Li4Sn3O8 in R-3m was studied in r2SCAN shifted to the HSE06 gap, where its static index of refraction (electronic only) equals 1.79, its ε∞ equals 3.20, its refractive index at 589 nm equals 1.82, its long-wavelength birefringence equals 0.067, its Δn(589 nm) equals 0.071 and its Vd equals 42.
Within r2SCAN+rVV10 shifted to the HSE06 gap, IrI3 in #12 is found to have a static index of refraction (electronic only) of 2.67, an ε∞ of 7.11, a refractive index at 589 nm of 3.01, a long-wavelength birefringence of 0.209, a Δn(589 nm) of 0.296 and a lowest photon energy with direct absorption coefficient α_dir ≥ 1 μm⁻¹ of 2.39 eV.
Within r2SCAN+rVV10 shifted to the HSE06 gap, Rb2PtS2 in Cmc21 is found to have a static index of refraction (electronic only) of 2.23, an ε∞ of 4.97, a refractive index at 589 nm of 2.36, a long-wavelength birefringence of 0.453, a Δn(589 nm) of 0.576 and a lowest photon energy with direct absorption coefficient α_dir ≥ 1 μm⁻¹ of 3.04 eV.
Within r2SCAN+U+rVV10 shifted to the HSE06 gap, Cs3Fe2Br9 in #194 is found to have a static index of refraction (electronic only) of 1.99, an ε∞ of 3.96, a refractive index at 589 nm of 2.16, a long-wavelength birefringence of 0.009, a Δn(589 nm) of 0.017 and a lowest photon energy with direct absorption coefficient α_dir ≥ 1 μm⁻¹ of 2.61 eV.
Within r2SCAN+rVV10 shifted to the HSE06 gap, C19H16FN3O in #2 is found to have a static index of refraction (electronic only) of 1.87, an ε∞ of 3.50, a refractive index at 589 nm of 1.98, a long-wavelength birefringence of 0.596, a Δn(589 nm) of 0.780 and a lowest photon energy with direct absorption coefficient α_dir ≥ 1 μm⁻¹ of 3.39 eV.
weberite Cd2Sb2O7 was studied in r2SCAN shifted to the HSE06 gap, where its static index of refraction (electronic only) equals 1.97, its ε∞ equals 3.88, its refractive index at 589 nm equals 2.02, its long-wavelength birefringence equals 0.021, its Δn(589 nm) equals 0.025 and its lowest photon energy with direct absorption coefficient α_dir ≥ 1 μm⁻¹ equals 3.63 eV.
Cs2BaBe2F8 in R-3m was studied in r2SCAN shifted to the HSE06 gap, where its static index of refraction (electronic only) equals 1.48, its ε∞ equals 2.19, its refractive index at 589 nm equals 1.49, its long-wavelength birefringence equals 0.001, its Δn(589 nm) equals 0.001 and its Vd equals 99.
Within r2SCAN+rVV10 shifted to the HSE06 gap, RbHg2F in #63 is found to have a static index of refraction (electronic only) of 2.75, an ε∞ of 7.57, a refractive index at 589 nm of 3.60, a long-wavelength birefringence of 0.466, a Δn(589 nm) of 1.176 and a lowest photon energy with direct absorption coefficient α_dir ≥ 1 μm⁻¹ of 1.83 eV.
Rb2PbCl4 in #55 was studied in r2SCAN shifted to the HSE06 gap+SOC, where its static index of refraction (electronic only) equals 1.76, its ε∞ equals 3.12, its refractive index at 589 nm equals 1.81, its long-wavelength birefringence equals 0.037, its Δn(589 nm) equals 0.043 and its Vd equals 22.
Within r2SCAN+rVV10 shifted to the HSE06 gap, Tl3La2NdSe6 in #12 is found to have a static index of refraction (electronic only) of 2.66, an ε∞ of 7.08, a refractive index at 589 nm of 2.89, a long-wavelength birefringence of 0.017, a Δn(589 nm) of 0.021 and a lowest photon energy with direct absorption coefficient α_dir ≥ 1 μm⁻¹ of 2.91 eV.
Within r2SCAN+rVV10 shifted to the HSE06 gap, Rb2LiAlP2 in #72 is found to have a static index of refraction (electronic only) of 2.42, an ε∞ of 5.86, a refractive index at 589 nm of 2.64, a long-wavelength birefringence of 0.089, a Δn(589 nm) of 0.119 and a Vd of 7.8.
Cs3Sn2(SO4)2Cl3 in #12 was studied in r2SCAN shifted to the HSE06 gap, where its static index of refraction (electronic only) equals 1.72, its ε∞ equals 2.97, its refractive index at 589 nm equals 1.76, its long-wavelength birefringence equals 0.037, its Δn(589 nm) equals 0.050 and its Vd equals 27.
Na2BaSi2O6 in P21 was studied in r2SCAN shifted to the HSE06 gap, where its static index of refraction (electronic only) equals 1.60, its ε∞ equals 2.57, its refractive index at 589 nm equals 1.62, its long-wavelength birefringence equals 0.021, its Δn(589 nm) equals 0.022 and its Vd equals 63.
Within r2SCAN shifted to the HSE06 gap+SOC, K4RaU3O12 in #166 is found to have a static index of refraction (electronic only) of 1.90, an ε∞ of 3.63, a refractive index at 589 nm of 1.95, a long-wavelength birefringence of 0.023, a Δn(589 nm) of 0.023 and a Vd of 26.
Ra2Ca2Bi2S in I4/mmm was studied in r2SCAN shifted to the HSE06 gap+SOC, where its static index of refraction (electronic only) equals 3.23, its ε∞ equals 10.4, its refractive index at 589 nm equals 3.84, its long-wavelength birefringence equals 0.249, its Δn(589 nm) equals 0.530 and its lowest photon energy with direct absorption coefficient α_dir ≥ 1 μm⁻¹ equals 0.57 eV.
Within r2SCAN shifted to the HSE06 gap, Li4PoO4 in Cmcm is found to have a static index of refraction (electronic only) of 2.02, an ε∞ of 4.07, a refractive index at 589 nm of 2.10, a long-wavelength birefringence of 0.124, a Δn(589 nm) of 0.136 and a Vd of 15.
Within r2SCAN shifted to the HSE06 gap, LiEr2(SO4)2F3 in #60 is found to have a static index of refraction (electronic only) of 1.63, an ε∞ of 2.66, a refractive index at 589 nm of 1.64, a long-wavelength birefringence of 0.010, a Δn(589 nm) of 0.010 and a Vd of 84.
Ba3Er2Cu2PtO10 in C2/m was studied in r2SCAN shifted to the HSE06 gap, where its static index of refraction (electronic only) equals 2.06, its ε∞ equals 4.24, its refractive index at 589 nm equals 2.11, its long-wavelength birefringence equals 0.119, its Δn(589 nm) equals 0.146 and its Vd equals 27.
Within r2SCAN+rVV10 shifted to the HSE06 gap, GaTeF in #58 is found to have a static index of refraction (electronic only) of 2.42, an ε∞ of 5.86, a refractive index at 589 nm of 2.59, a long-wavelength birefringence of 0.328, a Δn(589 nm) of 0.427 and a Vd of 11.
VF5 in Pnma was studied in r2SCAN+rVV10 shifted to the HSE06 gap, where its static index of refraction (electronic only) equals 1.71, its ε∞ equals 2.93, its refractive index at 589 nm equals 1.75, its long-wavelength birefringence equals 0.133, its Δn(589 nm) equals 0.147 and its Vd equals 24.
AgBSe2 in #9 was studied in r2SCAN shifted to the HSE06 gap, where its static index of refraction (electronic only) equals 2.53, its ε∞ equals 6.40, its refractive index at 589 nm equals 2.84, its long-wavelength birefringence equals 0.510, its Δn(589 nm) equals 0.790 and its lowest photon energy with direct absorption coefficient α_dir ≥ 1 μm⁻¹ equals 2.44 eV.
CsCuFeF6 in #1 was studied in r2SCAN+U shifted to the HSE06 gap, where its static index of refraction (electronic only) equals 1.52, its ε∞ equals 2.31, its refractive index at 589 nm equals 1.53, its long-wavelength birefringence equals 0.048, its Δn(589 nm) equals 0.054 and its Vd equals 44.
Within r2SCAN+rVV10 shifted to the HSE06 gap, C24H22CoN8O4S2 in P-1 is found to have a static index of refraction (electronic only) of 1.79, an ε∞ of 3.19, a refractive index at 589 nm of 1.83, a long-wavelength birefringence of 0.268, a Δn(589 nm) of 0.305 and a Vd of 22.
Within r2SCAN+rVV10 shifted to the HSE06 gap, Tl6SBr4 in #128 is found to have a static index of refraction (electronic only) of 2.55, an ε∞ of 6.50, a refractive index at 589 nm of 2.85, a long-wavelength birefringence of 0.106, a Δn(589 nm) of 0.309 and a lowest photon energy with direct absorption coefficient α_dir ≥ 1 μm⁻¹ of 2.22 eV.
Cs4La3SmSe8 in R-3m was studied in r2SCAN+rVV10 shifted to the HSE06 gap, where its static index of refraction (electronic only) equals 2.25, its ε∞ equals 5.07, its refractive index at 589 nm equals 2.40, its long-wavelength birefringence equals 0.088, its Δn(589 nm) equals 0.121 and its Vd equals 10.
Within r2SCAN+rVV10 shifted to the HSE06 gap, C9H13N3OSSn in #4 is found to have a static index of refraction (electronic only) of 1.78, an ε∞ of 3.17, a refractive index at 589 nm of 1.86, a long-wavelength birefringence of 0.355, a Δn(589 nm) of 0.491 and a Vd of 9.6.
Within r2SCAN shifted to the HSE06 gap, BaPbTeO6 in #149 is found to have a static index of refraction (electronic only) of 1.89, an ε∞ of 3.56, a refractive index at 589 nm of 1.93, a long-wavelength birefringence of 0.074, a Δn(589 nm) of 0.084 and a Vd of 25.
RbTlPuF6 in P-31c was studied in r2SCAN shifted to the HSE06 gap, where its static index of refraction (electronic only) equals 1.54, its ε∞ equals 2.37, its refractive index at 589 nm equals 1.55, its long-wavelength birefringence equals 0.030, its Δn(589 nm) equals 0.031 and its Vd equals 54.
K3NdAs2S8 in C2/c was studied in r2SCAN+rVV10 shifted to the HSE06 gap, where its static index of refraction (electronic only) equals 2.11, its ε∞ equals 4.46, its refractive index at 589 nm equals 2.20, its long-wavelength birefringence equals 0.092, its Δn(589 nm) equals 0.123 and its Vd equals 15.
Measurements on K2LiAlF6 (phase not stated) find a refractive index of 1.39 (at 589 nm, least principal value). Within r2SCAN shifted to the HSE06 gap, rhombohedral K2LiAlF6 is found to have a static index of refraction (electronic only) of 1.40, an ε∞ of 1.97, a refractive index at 589 nm of 1.41, a long-wavelength birefringence of 0.001, a Δn(589 nm) of 0.001 and a Vd of 140.
CrXeF6 in P21/c was studied in r2SCAN+U+rVV10 shifted to the HSE06 gap, where its static index of refraction (electronic only) equals 1.65, its ε∞ equals 2.73, its refractive index at 589 nm equals 1.68, its long-wavelength birefringence equals 0.363, its Δn(589 nm) equals 0.392 and its Vd equals 31.
BaIBr in #62 was studied in r2SCAN+rVV10 shifted to the HSE06 gap, where its static index of refraction (electronic only) equals 1.98, its ε∞ equals 3.92, its refractive index at 589 nm equals 2.03, its long-wavelength birefringence equals 0.010, its Δn(589 nm) equals 0.011 and its Vd equals 27.